DFT-r2SCAN gives W at the (20-21)[1-210] symmetric tilt grain boundary in hcp Ru (substituting for Ru 2.2 Å from the boundary plane, one solute atom per 0.72 nm²) (remark: this method missed its lab check) a segregation energy from a substitutional site in bulk Ru (negative if bound) of -0.05 eV.